Sc2VPO8 (space group I-4m2), at 1.5 GPa by AM05 => hole effective mass (harmonic mean over directions) 4.164 m0
GaNaS<sub>2</sub> (space group I-42d) by r²SCAN => hole effective mass (harmonic mean over directions) 0.685 m0, Hill-averaged shear modulus G<sub>H</sub> 12.30 GPa, E<sub>VRH</sub> 33.36 GPa, elastic constant C<sub>11</sub> 83.00 GPa, elastic constant C<sub>12</sub> 30.47 GPa
N<sub>2</sub>O (space group Pnma), shear strain of +2.25% between the [001] and [100] directions by rev-vdW-DF2 (remark: doubtful) => hole effective mass (harmonic mean over directions) 7.544 m0
H<sub>2</sub>Ca<sub>2</sub>O<sub>3</sub> (space group P-3m1), +1.6% [11-20] uniaxial strain by HLE17 (remark: doubtful) => hole effective mass (harmonic mean over directions) 2.055 m0
GaInO<sub>3</sub> (space group Cmc2<sub>1</sub>), +2% biaxial (010) strain at constant perpendicular cell length by r²SCAN+D3(BJ) => hole effective mass (harmonic mean over directions) 1.597 m0, energy relative to the unstrained structure 8.645 meV atom⁻¹, ⟨σ<sub>∥</sub>⟩ (tension positive) 5.881 GPa
wurtzite MgTe (space group P6<sub>3</sub>mc), shear strain of +5.4% between the [1-100] and [11-20] directions by DFT-LDA => hole effective mass (harmonic mean over directions) 0.451 m0
AsO<sub>2</sub> (space group C2/m) by r²SCAN+D3(BJ) (remark: doubtful) => hole effective mass (harmonic mean over directions) 0.973 m0
antifluorite Mg<sub>2</sub>C, (001) plane strained biaxially by -0.75% by r²SCAN => hole effective mass (harmonic mean over directions) 0.679 m0, energy relative to the unstrained structure 1.453 meV atom⁻¹, ⟨σ<sub>∥</sub>⟩ (tension positive) -2.344 GPa
delafossite CuLaO<sub>2</sub>, (11-20) plane strained biaxially by -3% by HSE (remark: doubtful) => hole effective mass (harmonic mean over directions) 2.167 m0
Cd<sub>3</sub>SSe<sub>2</sub> (space group P3m1) by DFT-LDA => hole effective mass (harmonic mean over directions) 0.195 m0
Ba2Au4Sn2SeS5Te2 (space group P1), on the lattice of Ba2Ag4Sn2SeS5Te2 by GGA-PBEsol => hole effective mass (harmonic mean over directions) 1.060 m0
Mg2Zn3S2Te3 (space group R3m), -2% uniaxial strain along [1-100] by r²SCAN => hole effective mass (harmonic mean over directions) 0.327 m0, energy relative to the unstrained structure 2.155 meV atom⁻¹, uniaxial stress (tension positive) -1.234 GPa
Cd<sub>8</sub>S<sub>6</sub>TeSe (space group Pm) by r²SCAN => hole effective mass (harmonic mean over directions) 0.387 m0, median ħω of optical transitions 5.723 eV
Na<sub>2</sub>KCsTe<sub>2</sub> (space group I-4m2) by r²SCAN => hole effective mass (harmonic mean over directions) 1.077 m0, energy difference ΔE with respect to the P4mm ordered configuration -4.511 meV atom⁻¹
C20H10N2 (space group P-1) by r²SCAN+D4 => hole effective mass (harmonic mean over directions) 2.960 m0
AuLa<sub>3</sub>O<sub>6</sub> (space group P2/m) by r²SCAN (remark: doubtful) => hole effective mass (harmonic mean over directions) 1.691 m0
AlCuTe<sub>2</sub> (space group I-42d), -2.25% [001] uniaxial strain by r²SCAN => hole effective mass (harmonic mean over directions) 0.311 m0, energy relative to the unstrained structure 2.072 meV atom⁻¹, uniaxial stress (tension positive) -0.835 GPa
Li<sub>6</sub>PO<sub>5</sub>Br (space group F-43m) by DFT-LDA (remark: doubtful) => hole effective mass (harmonic mean over directions) 2.456 m0
Xe (space group Fm-3m), under an applied pressure of 2 GPa by rev-vdW-DF2 => hole effective mass (harmonic mean over directions) 0.914 m0
Te2O2SeS (space group Pm) by r²SCAN => hole effective mass (harmonic mean over directions) 0.860 m0
Zn<sub>3</sub>STe<sub>2</sub> (space group Imm2) by GGA-PBEsol (remark: doubtful) => hole effective mass (harmonic mean over directions) 0.213 m0
ZnCu<sub>2</sub>SiS<sub>4</sub> (space group Ama2) by GGA-PBEsol => hole effective mass (harmonic mean over directions) 0.507 m0
NiAs-type BaO (space group P63/mmc), at 16 GPa by TASK (remark: doubtful) => hole effective mass (harmonic mean over directions) 1.018 m0
Ti<sub>2</sub>BaO<sub>5</sub> (space group C2/m), under an applied pressure of 4 GPa by r²SCAN => hole effective mass (harmonic mean over directions) 2.878 m0
Bi<sub>2</sub>Ca<sub>5</sub>O<sub>2</sub> (space group P4/mmm) by SCAN => hole effective mass (harmonic mean over directions) 0.193 m0
C<sub>16</sub>H<sub>8</sub>N<sub>2</sub> (space group P-1), under an applied pressure of 3 GPa by rVV10 => hole effective mass (harmonic mean over directions) 1.874 m0
Na2YBiTe4 (space group P2/m) by GGA-PBEsol (remark: doubtful) => hole effective mass (harmonic mean over directions) 0.355 m0
Bi<sub>2</sub>CaS<sub>4</sub> (space group R-3m) by r²SCAN+D3(BJ) => hole effective mass (harmonic mean over directions) 0.852 m0, Hill-averaged shear modulus G<sub>H</sub> 23.76 GPa, E<sub>VRH</sub> 59.22 GPa, elastic constant C<sub>11</sub> 98.28 GPa, elastic constant C<sub>12</sub> 27.83 GPa
C<sub>4</sub>H<sub>5</sub>N<sub>3</sub>O<sub>2</sub> (space group P1), under an applied pressure of 8 GPa by EV93 => hole effective mass (harmonic mean over directions) 1.534 m0
In<sub>2</sub>MgSiO<sub>6</sub> (space group R-3), fixed MgY<sub>2</sub>SiO<sub>6</sub> cell by GGA-PBEsol => hole effective mass (harmonic mean over directions) 2.171 m0, Hill-averaged shear modulus G<sub>H</sub> 87.39 GPa, E<sub>VRH</sub> 220.3 GPa, elastic constant C<sub>11</sub> 314.1 GPa, elastic constant C<sub>12</sub> 120.7 GPa
MoW<sub>3</sub>S<sub>8</sub> (space group Imm2) by r²SCAN+D3(BJ) => hole effective mass (harmonic mean over directions) 0.670 m0
C<sub>20</sub>F<sub>14</sub>N<sub>4</sub> (space group P-1), under an applied pressure of 3 GPa by PBEsol+D3(BJ) (remark: doubtful) => hole effective mass (harmonic mean over directions) 8.231 m0